First-principles data

Formula & Symmetry & System & Theory & Remark & Result \\
\hline
Mo & Im-3m, no. 229 & periodically ordered alloy containing 1 Fe_Mo per 16 Mo lattice sites, neutral Mo15Fe cell of symmetry Pm-3m, in tension along [100], other stresses relaxed & DFT-r2SCAN & - & magnetic moment (per 16-atom cell, at 11.2% tensile strain) 3.11 μB; magnetic moment (per 16-atom cell, at 12.5% tensile strain) 3.21 μB; magnetic moment (per 16-atom cell, at 13.8% tensile strain) 3.27 μB; magnetic moment (per 16-atom cell, at 15% tensile strain) 3.32 μB \\
cubic CoFe & Pm-3m, no. 221 & in tension along [111], other stresses relaxed & DFT-PBEsol & past the first instability in PBEsol & magnetic moment (per 2-atom cell, at 20% tensile strain) 4.61 μB; magnetic moment (per 2-atom cell, at 22.5% tensile strain) 4.63 μB; magnetic moment (per 2-atom cell, at 25% tensile strain) 4.65 μB; magnetic moment (per 2-atom cell, at 27.5% tensile strain) 4.66 μB; magnetic moment (per 2-atom cell, at 30% tensile strain) 4.68 μB; magnetic moment (per 2-atom cell, at 32.5% tensile strain) 4.69 μB \\